Computed values

According to transition-state theory on optB88-vdW//r2SCAN+rVV10, the reaction Cl* + MoOCl4 → MoOCl5* (bound by one of its O in the place of that Cl) on chlorinated m-HfO2(-111) (2.3 terminal Cl/nm², 6.9 bridging Cl/nm²) (1.31 nm² surface unit cell, gas-phase pressure of 10 Pa) (remark: r2SCAN+rVV10 missed its lab check on sticking probabilities; includes the strain of a crowded layer; the product can fall back, so it assumes a further step that takes 1 s) has a log10 of the net rate per site in s⁻¹ at 150 °C, ignoring competing reactions of -11.9, a log10 of the net rate per site in s⁻¹ at 250 °C, ignoring competing reactions of -12.2, a log10 of the net rate per site in s⁻¹ at 350 °C, ignoring competing reactions of -12.4 and a log10 of the net rate per site in s⁻¹ at 450 °C, ignoring competing reactions of -12.6.
At the transition-state theory on r2SCAN+rVV10 level, the reaction C4H7O* + H2 → butanal + H* at a full inhibitor layer of butanal (bound by butanal → C4H7O* + ½ H2; 4.0 per nm²) on bare W(110) (1.48 nm² cell, gas at 10 Pa) (remark: this method missed its lab check on layers' densities and losses; a lower path may exist; the loss may only thin the layer; the saddle may be that of another motion) shows a log10 of the net rate per site in s⁻¹ at 150 °C, ignoring competing reactions of -13.0, a log10 of the net rate per site in s⁻¹ at 250 °C, ignoring competing reactions of -8.1, a log10 of the net rate per site in s⁻¹ at 350 °C, ignoring competing reactions of -6.3 and a log10 of the net rate per site in s⁻¹ at 450 °C, ignoring competing reactions of -5.0.
At the transition-state theory on HSE06-D3(BJ)//r2SCAN+rVV10 level, the reaction O-H* + RuO4 → O-RuO3(OH)* on amorphous SiO2 with 4.1 OH per nm² (1.45 nm² cell, gas at 10 Pa) (remark: r2SCAN+rVV10 missed its lab check on sticking probabilities; its electronic state is in doubt; one patch of a glass that a learned potential made; the product can fall back, so it assumes a further step that takes 1 s; the slab has a lower form) shows a log10 of the net rate per site in s⁻¹ at 150 °C, ignoring competing reactions of -20.7, a log10 of the net rate per site in s⁻¹ at 250 °C, ignoring competing reactions of -19.1, a log10 of the net rate per site in s⁻¹ at 350 °C, ignoring competing reactions of -17.9 and a log10 of the net rate per site in s⁻¹ at 450 °C, ignoring competing reactions of -17.1.
According to transition-state theory on ωB97M-V//r2SCAN+rVV10, the reaction Mo(cht)(CO)2* + H2 → Mo(cht)(CO)(H2)* + CO on amorphous Al2O3 with 7.2 OH per nm², carrying the product of Mo(cht)(CO)3 → Mo(cht)(CO)2* + CO (1.11 nm² surface unit cell, gas-phase pressure of 10 Pa) (remark: not checked against measurements; one patch of a glass that a learned potential made; the ligand could probably leave far faster unaided; the slab has a lower form) has a log10 of the net rate per site in s⁻¹ at 150 °C, ignoring competing reactions of -12.2, a log10 of the net rate per site in s⁻¹ at 250 °C, ignoring competing reactions of -8.9, a log10 of the net rate per site in s⁻¹ at 350 °C, ignoring competing reactions of -6.6 and a log10 of the net rate per site in s⁻¹ at 450 °C, ignoring competing reactions of -4.9.
According to transition-state theory on rev-vdW-DF2//r2SCAN+rVV10, the reaction RuO4 → RuO4* (in which the surface's Si-N bond parts) at a full inhibitor layer of pivalic acid (bound by tBuCOOH + NH2* → C5H9O2* + NH3; 3.4 per nm²) on amorphous Si3N4 with surface densities of 4.3 NH2 and 4.3 NH per nm² (1.16 nm² surface unit cell, gas-phase pressure of 10 Pa) (remark: not checked against measurements; a structure isn't fully relaxed; from a constrained structure, not a true saddle; its edge-sharing tetrahedra may be unusually reactive; its electronic state is in doubt; one patch of a glass that a learned potential made; other bonds change too; the final products' energy is unknown; the slab has a lower form; with estimated vibrations) has a log10 of the net rate per site in s⁻¹ at 150 °C, ignoring competing reactions of -47.5, a log10 of the net rate per site in s⁻¹ at 250 °C, ignoring competing reactions of -38.3 and a log10 of the net rate per site in s⁻¹ at 350 °C, ignoring competing reactions of -32.0.
According to transition-state theory on r2SCAN+rVV10, the reaction HfCl4 → HfCl3* + Cl* at a full inhibitor layer of diethyl disulfide (bound by Et2S2 → 2 C2H5S*; 2.5 per nm²) on bare Ru(0001) surface (1.57 nm² surface unit cell, gas-phase pressure of 10 Pa) (remark: not checked against measurements; the inhibitors move aside, over an unknown barrier; the product can fall back, so it assumes a further step that takes 1 s; the top may be a constrained point on the way into the layer; with estimated vibrations) has a log10 of the net rate per site in s⁻¹ at 150 °C, ignoring competing reactions of -3.0, a log10 of the net rate per site in s⁻¹ at 250 °C, ignoring competing reactions of -3.7 and a log10 of the net rate per site in s⁻¹ at 350 °C, ignoring competing reactions of -5.1.